RuCp2 adsorbed on bare Pd(111), coverage 0.95 per nm², intact | rev-vdW-DF2 (remark: partly dissociated, with a bond stretched by over 18%) | shortest bond length between an Ru atom of the adsorbate and an Pd atom of the surface 2.48 Å
one Si atom on free-standing graphene with a C6-ring vacancy, at the landing position | HSE06-D3(BJ) on r2SCAN+rVV10 geometries (remark: the spin state depends on the k-mesh) | net spin moment 0.00 μ_B | magnitude of the largest atomic moment opposing the main one, in its PAW sphere 0.57 μ_B | largest site-projected magnetic moment, absolute value within its PAW sphere 0.58 μ_B
amorphous In-Ga-Zn oxide (In:Ga:Zn = 10:1:1), O atom (bonded to 4 In; 3.15 Å from the defect) at an O vacancy (charge 0; the missing O was bonded to 2 In and 1 Ga; nearest metals In at 1.7 Å, Ga at 1.8 Å, In at 2.6 Å, Zn at 3.7 Å and Ga at 3.8 Å) | LAK on r2SCAN geometries (remark: such values missed their lab check; a learned potential made the glass) | ¹⁷O C_Q -3.19 MHz
Lu-doped antipolar orthorhombic Pbca Hf0.5Zr0.5O2 with 6.25% Lu on the cation sites and 1.56% charge-compensating O vacancies on the O sites, epitaxial constraint: polar phase (111), biaxial strain +2%, orientation of lowest energy for this phase, 1 SQS, Hf15Zr15Lu2O63 | r2SCAN+rVV10 | V per cation 34.34 Å3 | mean in-plane stress (tensile positive) 7.4 GPa
OH/NH-terminated β-Si3N4(0001) (6.0 OH nm⁻², 6.0 NH nm⁻²), band of the O-H stretch of hydrogen-bonded OH bonded to Si (one mode per cell) at the reacting site after the step O-H* + HfCl4 → O-HfCl3* + HCl, cell area 1.5 nm² | HSE06-D3(BJ) (remark: the product may have lower forms) | mean bond length ⟨r⟩ of the stretching bonds 0.964 Å
Pd_2 on Mo(110)-(2×1)-O (0.5 ML, threefold hollow sites), best structure found, including reacted configurations | r2SCAN+rVV10 (remark: this method missed its lab check; may include a change of the surface itself; it reacts with the surface, and a lower structure may well be missing) | energy gain per atom on clustering of isolated adatoms (positive if clustering is favorable) 0.21 eV | per-atom atomization energy of the supported cluster, to free atoms and the bare surface 4.16 eV
amorphous In-Ga mixed oxide with a molar In-to-Ga ratio of 1:2, Ga atom (bonded to 4 O; 3.69 Å from the defect) at an O vacancy holding two H (charge +2; as one H on metal and a hydroxyl; the missing O was bonded to 2 In and 1 Ga; nearest metals Ga at 1.9 Å, In at 2.7 Å, Ga at 3.0 Å, Ga at 3.2 Å and In at 3.4 Å) | r2SCAN meta-GGA (remark: not checked against measurements; a learned potential made the glass; without the cell's charged background, about 0.2 eV higher per unit of positive charge; with the core hole its sign may differ) | Ga 1s binding energy shift without final-state effects, relative to the Ga average in the defect-free film -0.51 eV | Ga 1s binding energy shift in the initial-state approximation, relative to the same atom without the defect 0.09 eV
hydroxylated (0001) slab of hexagonal La2O3 (OH coverage: 10.0 nm⁻²), Cl atom (in Cl3Ti; bonded to Ti, and to La of the surface; accepting 2 H bonds from O; one of 2 alike) of the adsorbed product of the step O-H* + TiCl4 → O-TiCl3* + HCl, surface concentration Γ = 0.83 nm⁻² | r2SCAN ΔSCF on r2SCAN+rVV10 geometries (remark: its lab check passed, but had no case like this; one of several forms of this termination; the surface is metastable, as it has a lower form; the product may have lower forms; a little less sure, as it converged slowly) | binding energy Eb of the chlorine 2p3/2 level with respect to the vacuum level of the surface without adsorbates (calibrated to one measured line) 202.03 eV
Mo solute at the fcc Rh Σ5 (001) twist boundary, occupying Rh lattice sites, 2.77 solutes per nm² | LAK + Landauer transport (remark: the same calculation in r2SCAN missed its lab check on pure metals' clean boundaries; the solute changed the boundary's structure; may not be converged) | increase in resistance-area product over the clean boundary 0.085 fΩ m² | Sharvin-corrected specific resistance 0.460 fΩ m² | ⟨R⟩, average electron reflection probability 52.4 % | Landauer–Büttiker conductance per unit area 1.140 ×10¹⁵ S/m²
Zn4SeS3 (P-43m), C_S, alloy with ordered site occupancies | DD-RSH-CAM | PL FWHM (300 K, electron capture, initial charge 0) 0.46 eV
a shorted capacitor of wurtzite Ga0.67Sc0.33N (0001) between Au(111) electrodes, 8 cation planes thick, ordered alloy with zigzag chains of the rarer cation, fcc Au strained to fit the film, abrupt single-domain model | PBEsol on r2SCAN+rVV10 geometries (remark: the same calculation in r2SCAN+rVV10 missed its lab check; includes any change in the interface's bonding) | change in electron barrier height on polarisation reversal (pointing away from the electrode minus towards it) 0.49 eV
tetragonal strontium titanate, Co_Ti, charge -2, spin 3/2, about Ci symmetry, nucleus: Ti with 6 O at 1.81 to 2.05 Å, 3.86 Å from the atom with the most spin, mean of 4 alike | r2SCAN on HSE06 geometries (remark: hardly checked against measurements for such a metal; some of the distortion may be the host's own; in a test radical the isotropic part was over 25% off the all-electron value) | ⁴⁷Ti isotropic hyperfine coupling constant -1.58 MHz | dipolar hyperfine constant T for ⁴⁷Ti (A∥ = a_iso + 2T) -0.23 MHz